monoclinic V2Nb2CN3 (#8), -3% axial strain in the [001] direction by PBE => density of states within about 0.2 eV of the Fermi level 0.464 states/eV per atom, energy relative to the unstrained cell 10.92 meV/atom, uniaxial stress, positive in tension -11.72 GPa